According to MS1, Au₂HgSiS₄ (space group I4̄2m, No. 121) has a volume of 21.9 Å³ per atom.
According to PET-OMat-S (machine-learned potential), BaY₃Al₈ (space group P3m1, No. 156) has a volume of 21.7 Å³ per atom.